Simulation summary

Within SCAN+rVV10, a neutral Se vacancy (site 3 of 7) in Sn3GeSSe7 in P3m1 (48-atom cell, from the pure elements) (remark: doubtful: it includes the strain energy of another functional's geometry) is found to have an energy of formation of 0.6 eV.
Pt at the Ir position (4-fold site) in La<sub>3</sub>Ir<sub>4</sub>P<sub>4</sub> in Immm (sublattice concentration 1/12) was studied in r²SCAN, where its lattice parameter a equals 4.113 angstrom, its b-axis lattice constant equals 4.116 angstrom, its lattice parameter c equals 24.42 angstrom, its average bond length at the dopant site (4 nearest neighbors) equals 2.554 angstrom and its volume change per atom equals 0.385 %.
Ga3Al2As2Sb3 in I-4m2 was studied in HSE06, where its lattice parameter a equals 4.219 angstrom, its lattice parameter c equals 29.74 angstrom, its crystal density equals 4.881 g/cm^3, its average distance from each atom to its closest neighbor equals 2.556 angstrom and its min. internuclear distance equals 2.505 angstrom.
the (11-20) Nb<sub>2</sub>CN surface in P3m1 (6.2 Å thick film) was studied in r²SCAN+SOC (remark: doubtful: it includes the strain energy of another functional's geometry), where its surface energy σ equals 2.6 J/m².